First-principles data

Sn2GeSiO8 [P2/m], +4.5% biaxial strain in the (001) plane / PBEsol / m_h* (harmonic average over directions) 3.164 m0 / strain energy 40.52 meV per atom / mean in-plane stress (negative in compression) 13.82 GPa
TaTe4 [P4/mcc, no. 124] / PBEsol / G_Hill 17.65 GPa / isotropic Young's modulus in the Voigt–Reuss–Hill (VRH) scheme 46.10 GPa / elastic stiffness coefficient c11 86.79 GPa / elastic stiffness coefficient c12 26.75 GPa / elastic stiffness coefficient c13 10.74 GPa / elastic stiffness coefficient c33 86.62 GPa
δ′-Ti2N [I41/amd, no. 141] / PBE / DOS within ~0.2 eV of E_F 0.443 states/eV per atom
WTiO4 [Cmmm, no. 65], +2% biaxial strain in the (010) plane / PET-OMat-S (machine-learned potential) (remark: doubtful: it relaxed to a cell whose proportions differ from the given one's by over 8%) / strain energy 13.17 meV per atom / mean in-plane stress (negative in compression) 8.756 GPa
HfWN2 [P-6m2, no. 187], +3% biaxial strain in the (0001) plane / optB88-vdW / DOS within ~0.2 eV of E_F 0.394 states/eV per atom / Fermi velocity averaged over the Fermi surface 3.081 10⁵ m/s / strain energy 31.65 meV per atom / mean in-plane stress (negative in compression) 14.26 GPa
HgTe [P3221, no. 154] / PBEsol / calculated band gap 0.56 eV; vs lab value: HgTe (F-43m): band gap 0.0 eV (300 K)
Cd2SeSO8 [Pm, no. 6] / PBE / cell volume per atom 13.8 A^3/atom
Hf2Zr5CN6 [Cm, no. 8] / PBE / DOS within ~0.4 eV of E_F 0.288 states/eV per atom
Ga3As2Sb [Imm2] / PBE (remark: doubtful) / G_Hill 35.38 GPa / isotropic Young's modulus in the Voigt–Reuss–Hill (VRH) scheme 87.30 GPa / VRH Poisson's ratio 0.234 / calculated Vickers hardness (empirical relation) 5.342 GPa / longitudinal acoustic velocity (polycrystalline average) 4.438 km/s / v_t (polycrystal) 2.616 km/s
Mg2CdZnO4 [P4mm, no. 99], P4mm order with 29% unlike pairs / PBE / cell volume per atom 11.0 A^3/atom
MnFe4Co3 [Cmm2, no. 35] / MACE-MPA-0 (machine-learned potential) / minimum optical phonon frequency ω_min at the Γ point (imaginary modes negative) 37.40 1/cm
Al3NO3 [R-3m, no. 166], +2% uniaxial strain along [0001] / PBEsol / strain energy 4.875 meV per atom / longitudinal stress in uniaxial tension (+) or compression (−) 8.816 GPa
ZnSe [R3m, no. 160], +1.5% biaxial strain in the (0001) plane, other dimensions held / PBE+D4 / m_h* (harmonic average over directions) 0.242 m0; vs lab value: unstrained ZnSe (F-43m): hole mass 0.6 m_e (density-of-states)
NiAs-type MoN [P63/mmc], +1.5% biaxial strain in the (0001) plane, other dimensions held / PBE / mean nearest-neighbour distance 2.196 Å / min. N–1NN distance 2.196 Å / longest N–neighbour distance in the first coordination sphere 2.196 Å
NbW2C2N [P3m1, no. 156] / PET-OMat-S (machine-learned potential) / bulk modulus B 352 GPa
Ga7P3Sb4 [R3m, no. 160] / PET-MAD-S 1.6+D3(BJ) (machine-learned potential) / cell volume per atom 24.7 A^3/atom